Computed values

Calculations on an O atom (in C3H9O4Si; bonded to 2 O) of the adsorbed product of the step O-SiHMe(OEt)* + O3 → O-SiMe(OEt)(OOOH)* (earlier: SiHMe(OEt)2 binds at O-H and loses OEt as EtOH) on α-cristobalite SiO2(101) surface with 4.9 single silanol groups per nm² (adsorbed at a surface density of 0.61 × 10¹⁴ per cm²) with r2SCAN+rVV10 (remark: the product may have lower forms) yield a shortest bond length O-O of 1.40 Å, a longest bond length O-O of 1.48 Å and a height above the adsorbate-free surface's top heavy atom of 2.1 Å.